{"compound": "ordered Zr0.5Ti0.5S0.5Se1.5", "space_group": "No. 6", "system": "+1.5% [001] uniaxial strain", "method": "r2SCAN+rVV10", "lattice constant a [Å]": 6.040, "lattice constant b [Å]": 3.632, "lattice constant c [Å]": 6.407, "density [g/cm³]": 4.821, "mean distance to the nearest neighbour [Å]": 2.536, "shortest distance from S to its first shell of neighbours [Å]": 2.449}
{"compound": "Ag2AsF5O", "space_group": "No. 44", "system": "(001) in-plane biaxial strain of +2%", "method": "DD-RSH-CAM", "calculated smallest direct gap [eV]": 6.528, "median energy of the optical transitions [eV]": 16.36}
{"compound": "Rh5Pd2Zn", "space_group": "I4/mmm", "method": "MACE-MPA-0 (machine-learned potential)", "bulk modulus [GPa]": 199}
{"compound": "C5Ta4", "space_group": "No. 87", "system": "using the Ta4N5 cell parameters", "method": "DFT-r2SCAN", "mean distance to the nearest neighbour [Å]": 2.120, "mean distance from the C site to its first shell of neighbours [Å]": 2.157}